InGaZnO4 in the amorphous phase, In atom (bonded to 6 O; 3.91 Å from the defect) (the lower in coupling of 2 such) at an O vacancy holding one H (charge -1; as H on metal; the missing O was bonded to 2 In and 2 Zn; nearest metals In at 2.0 Å, Zn at 2.0 Å, In at 2.5 Å, Zn at 2.8 Å and Ga at 3.6 Å); r²SCAN (remark: such values missed their lab check, which had only other elements; a learned potential made the glass; it may ionize in a larger cell; metals trap two of the electrons, and in HSE06 such forms are almost never as stable as charge +1; the sign means little, as η is near 1); ¹¹⁵In nuclear quadrupole coupling constant (C_Q): 106 MHz; quadrupole asymmetry parameter η: 0.97